Simulation summary

Compound  Space group  experiment  Method  Formation energy [eV per atom]
Zr2HfC2  Fddd  -  r²SCAN  -0.90
NdCu3Fe4O12  Im-3  -  r2SCAN+U  -1.57
Hf2Ni2Pd  P4/mbm  -  r²SCAN  -0.59
BiCaRb  P4/nmm  -  r2SCAN+rVV10  -0.88
Ag3BO3  R32  -  r²SCAN  -0.97
MnSr2As2  Cmc2_1  -  r²SCAN  -1.16
Pd3NdSi2  C2/m  -  r²SCAN  -0.91
Mo2CaO4  I-4m2  -  r²SCAN  -2.20
titanium tritelluride  P2_1/m  -  r2SCAN+rVV10  -0.58
Sb10Se3  R-3m  -  HSE06+D3  -0.09
orthorhombic zirconium ruthenium phosphide  -  -  r²SCAN  -1.22
SnCsIO6  P312  -  r2SCAN+rVV10  -1.23
pyrargyrite silver thioantimonite  -  formation enthalpy -141 kJ/mol (298 K, EMF)  r²SCAN  -0.21
CuLuO2  R-3m  -  r²SCAN  -2.57
Al5Ge  Cmmm  -  r²SCAN  0.10
Al9NiCoRb  P-6m2  -  r²SCAN  -0.30